Computed values

amorphous 1:1:4 indium-gallium-zinc oxide, O atom (bonded to 2 Ga and 1 Zn at 1.86 to 2.06 Å), pristine, quenched model 3 / HSE06 on r2SCAN geometries (remark: such values missed their lab check; a learned potential made the glass) / ¹⁷O quadrupolar coupling constant C_Q 4.32 MHz